Simulation summary

According to transition-state theory on rev-vdW-DF2//r2SCAN+rVV10, the reaction MoCl5 → MoCl4* + Cl* at a full inhibitor layer of acetic acid (bound by AcOH → C2H3O2* + ½ H2; 6.7 per nm²) on bare Cu(111) (1.48 nm² cell, gas at 10 Pa) (remark: not checked against measurements; the adsorbed precursor is ionized, so this holds only at about one per cell; the inhibitors move aside, over an unknown barrier; the product can fall back, so it assumes a further step that takes 1 s; with estimated vibrations) has a log10(r<sub>net</sub> / s⁻¹) per site at 250 °C, competing reactions neglected of -7.5, a log10(r<sub>net</sub> / s⁻¹) per site at 400 °C, competing reactions neglected of -8.9 and a log10(r<sub>net</sub> / s⁻¹) per site at 550 °C, competing reactions neglected of -9.7. According to transition-state theory on optB88-vdW//r2SCAN+rVV10, the reaction MoOCl3* + H2 → MoHCl3(OH)* on amorphous SiO<sub>2</sub> with 4.1 OH per nm², carrying the product of O-H* + MoOCl<sub>4</sub> → O-MoOCl<sub>3</sub>* + HCl (1.45 nm² surface unit cell, gas-phase pressure of 10 Pa) (remark: not checked against measurements; one patch of a glass that a learned potential made; the product can fall back, so it assumes a further step that takes 1 s; the slab has a lower form; with estimated vibrations) has a log10(r<sub>net</sub> / s⁻¹) per site at 150 °C, competing reactions neglected of -25.6, a log10(r<sub>net</sub> / s⁻¹) per site at 250 °C, competing reactions neglected of -22.9, a log10(r<sub>net</sub> / s⁻¹) per site at 350 °C, competing reactions neglected of -21.1 and a log10(r<sub>net</sub> / s⁻¹) per site at 450 °C, competing reactions neglected of -19.7. According to transition-state theory on r2SCAN+rVV10, the reaction Mo(CO)6 → Mo(CO)5* + CO at a full inhibitor layer of trichloro(propyl)silane (bound by Si(nPr)Cl3 + H* → SiC3H7Cl2* + HCl; 2.6 per nm²), less one molecule per cell, on a-Si<sub>3</sub>N<sub>4</sub> with an areal density of 4.3 per nm² for NH<sub>2</sub> and 4.3 per nm² for NH (1.16 nm² surface unit cell, gas-phase pressure of 10 Pa) (remark: not checked against measurements; its edge-sharing tetrahedra may be unusually reactive; one patch of a glass that a learned potential made; the slab has a lower form; with estimated vibrations) has a log10(r<sub>net</sub> / s⁻¹) per site at 150 °C, competing reactions neglected of -17.2, a log10(r<sub>net</sub> / s⁻¹) per site at 250 °C, competing reactions neglected of -13.9 and a log10(r<sub>net</sub> / s⁻¹) per site at 350 °C, competing reactions neglected of -11.7. According to transition-state theory on optB88-vdW//r2SCAN+rVV10, the reaction N-H* + AsH3 → N-AsH2* + H2 on a-Si<sub>2</sub>N<sub>2</sub>O (NH<sub>2</sub>: 1.7 nm⁻², OH: 3.4 nm⁻², NH: 3.4 nm⁻²) (1.18 nm² surface unit cell, gas-phase pressure of 10 Pa) (remark: r2SCAN+rVV10 missed its lab check on sticking probabilities; its edge-sharing tetrahedra may be unusually reactive; one patch of a glass that a learned potential made; the slab has a lower form; with estimated vibrations) has a log10(r<sub>net</sub> / s⁻¹) per site at 150 °C, competing reactions neglected of -20.7, a log10(r<sub>net</sub> / s⁻¹) per site at 250 °C, competing reactions neglected of -16.6, a log10(r<sub>net</sub> / s⁻¹) per site at 350 °C, competing reactions neglected of -13.7 and a log10(r<sub>net</sub> / s⁻¹) per site at 450 °C, competing reactions neglected of -11.7. According to transition-state theory on r2SCAN+rVV10, the reaction benzaldehyde → C7H5O* + H* (by C-H scission) on bare W(110) (1.13 nm² cell, gas at 10 Pa) (remark: this method missed its lab check on sticking probabilities; a lower path may exist; assumes that the H is carried off) has a log10(r<sub>net</sub> / s⁻¹) per site at 150 °C, competing reactions neglected of 4.4, a log10(r<sub>net</sub> / s⁻¹) per site at 250 °C, competing reactions neglected of 4.3, a log10(r<sub>net</sub> / s⁻¹) per site at 350 °C, competing reactions neglected of 4.3 and a log10(r<sub>net</sub> / s⁻¹) per site at 450 °C, competing reactions neglected of 4.3. At the transition-state theory on rev-vdW-DF2//r2SCAN+rVV10 level, the reaction aniline → NHPh* + H* (by N-H scission) on hydroxyl-covered (-111) face of monoclinic-phase HfO<sub>2</sub> with 2.3 singly coordinated and 2.3 bridging OH species per nm² (1.31 nm² surface unit cell, gas-phase pressure of 10 Pa) (remark: this method missed its lab check on sticking probabilities; the adsorbed and transition states count from slightly different forms of the surface; the product can fall back, so it assumes a further step that takes 1 s; the reference surface relaxed to a lower form; the surface rearranged as it relaxed; with estimated vibrations) shows a log10(r<sub>net</sub> / s⁻¹) per site at 150 °C, competing reactions neglected of -7.4, a log10(r<sub>net</sub> / s⁻¹) per site at 250 °C, competing reactions neglected of -6.6, a log10(r<sub>net</sub> / s⁻¹) per site at 350 °C, competing reactions neglected of -7.6 and a log10(r<sub>net</sub> / s⁻¹) per site at 450 °C, competing reactions neglected of -8.4. According to transition-state theory on HSE06-D3(BJ)//r2SCAN+rVV10, the reaction O-H* + RuO4 → O-RuO3(OH)* on non-crystalline Al<sub>2</sub>O<sub>3</sub> with 7.2 surface OH groups per square nanometer (1.11 nm² surface unit cell, gas-phase pressure of 10 Pa) (remark: r2SCAN+rVV10 missed its lab check on sticking probabilities; includes a surface proton's move; one patch of a glass that a learned potential made; other bonds change too; the product can fall back, so it assumes a further step that takes 1 s; the slab has a lower form; with estimated vibrations) has a log10(r<sub>net</sub> / s⁻¹) per site at 150 °C, competing reactions neglected of -15.4, a log10(r<sub>net</sub> / s⁻¹) per site at 250 °C, competing reactions neglected of -15.1, a log10(r<sub>net</sub> / s⁻¹) per site at 350 °C, competing reactions neglected of -14.9 and a log10(r<sub>net</sub> / s⁻¹) per site at 450 °C, competing reactions neglected of -14.7. At the transition-state theory on rev-vdW-DF2//r2SCAN+rVV10 level, the reaction Mo(PhEt)2 → Mo(PhEt)* + PhEt* (Mo(PhEt)2 = bis(ethylbenzene)molybdenum) at a full inhibitor layer of bis(dimethylamino)dimethylsilane (bound by SiMe2(NMe2)2 → SiC6H17N2* + ½ H2; 2.0 per nm²) on clean molybdenum (110) surface (1.54 nm² surface unit cell, gas-phase pressure of 10 Pa) (remark: not checked against measurements; a by-product's leaving isn't counted; a higher saddle may lie on the way; a structure isn't fully relaxed; from a constrained structure, not a true saddle; the inhibitors move aside, over an unknown barrier; with estimated vibrations) shows a log10(r<sub>net</sub> / s⁻¹) per site at 150 °C, competing reactions neglected of -38.0, a log10(r<sub>net</sub> / s⁻¹) per site at 250 °C, competing reactions neglected of -31.0 and a log10(r<sub>net</sub> / s⁻¹) per site at 350 °C, competing reactions neglected of -26.1. According to transition-state theory on r2SCAN+rVV10, the reaction Ru(PhEt)(Et-chd) → Ru(PhEt)* + Et-chd* (Ru(PhEt)(Et-chd) = (1-ethyl-1,4-cyclohexadiene)(ethylbenzene)ruthenium) at a full inhibitor layer of trimethoxy(propyl)silane (bound by Si(nPr)(OMe)3 → SiC6H15O3* + ½ H2; 1.9 per nm²), less one molecule per cell, on clean ruthenium (0001) surface (1.57 nm² surface unit cell, gas-phase pressure of 10 Pa) (remark: not checked against measurements; a by-product's leaving isn't counted; an upper limit; with estimated vibrations) has a log10(r<sub>net</sub> / s⁻¹) per site at 150 °C, competing reactions neglected of 4.2, a log10(r<sub>net</sub> / s⁻¹) per site at 250 °C, competing reactions neglected of 4.1 and a log10(r<sub>net</sub> / s⁻¹) per site at 350 °C, competing reactions neglected of 4.1.